Calculated properties

According to PBE0-D3(BJ)//ωB97X-D3(BJ), dissociative ionization of gaseous GaH(OH₂) to GaH⁺ + H₂O + 2e⁻ by electron impact (remark: not checked against measurements) has a thermochemical threshold at 0 K of 8.63 eV.

According to ωB97M-V//ωB97X-D3(BJ), the loss of O⁻ from VO(OH)₂ on gas-phase electron attachment to leave neutral V(OH)₂ (remark: not checked against measurements; unsure, as CCSD(T) disagrees) has a thermochemical threshold at 0 K of 4.28 eV.

At the r²SCAN-D4//ωB97X-D3(BJ) level, the dissociative (e,2e) reaction of gas-phase SbH₂Br leading to neutral SbHBr and the H⁺ ion (remark: not checked against measurements) shows a thermochemical threshold at 0 K of 16.21 eV.

According to CCSD(T)//ωB97X-D3(BJ), the dissociative (e,2e) reaction of gas-phase ReOBr leading to neutral ReBr and the O⁺ ion (remark: not checked against measurements; a large triples correction; includes a large, rough spin-orbit shift; a ground state's spin is unsure) has a thermochemical threshold at 0 K of 20.15 eV.

At the ωB97M-V//ωB97X-D3(BJ) level, the gas-phase dissociative ionization e⁻ + Ru(OMe)3 → Ru(OMe)2⁺ + OCH3 + 2 e⁻ (remark: not checked against measurements; a ground state's spin is unsure) shows a thermochemical threshold at 0 K of 10.45 eV.

According to r²SCAN-D4//ωB97X-D3(BJ), the loss of Cl⁻ from InH₂Cl on gas-phase electron attachment to leave neutral InH₂ (remark: not checked against measurements) has a thermochemical threshold at 0 K of 0.60 eV.

According to ωB97M-V//ωB97X-D3(BJ), the gas-phase dissociative ionization e⁻ + HfEt(NMe2)2 → Hf(NMe2)2 + C2H5⁺ + 2 e⁻ (remark: not checked against measurements) has a thermochemical threshold at 0 K of 10.64 eV.

At the B2GP-PLYP-D3(BJ)//ωB97X-D3(BJ) level, the loss of Br⁻ from IrBr(CO)₃ on gas-phase electron attachment to leave neutral Ir(CO)₃ (remark: not checked against measurements) shows a thermochemical threshold at 0 K of 0.31 eV.

At the B2GP-PLYP-D3(BJ)//ωB97X-D3(BJ) level, the gas-phase dissociative electron attachment e⁻ + SiH3(nBu) → SiH2(nBu)⁻ + H (remark: not checked against measurements) shows a thermochemical threshold at 0 K of 2.73 eV.

According to ωB97M-V//ωB97X-D3(BJ), the loss of H⁻ from BH₂(NH₂) on gas-phase electron attachment to leave neutral BH(NH₂) (remark: not checked against measurements) has a thermochemical threshold at 0 K of 3.80 eV.

According to ωB97M-V//ωB97X-D3(BJ), the loss of H⁻ from WHCl₅ on gas-phase electron attachment to leave neutral WCl₅ (remark: not checked against measurements) has a thermochemical threshold at 0 K of 0.47 eV.

According to PBE0-D3(BJ)//ωB97X-D3(BJ), the gas-phase dissociative ionization e⁻ + Rh(acac)(C2H4) → Rh(C2H4) + acac⁺ (rearranged) + 2 e⁻ (acac: acetylacetonato) (remark: not checked against measurements) has a thermochemical threshold at 0 K of 11.73 eV.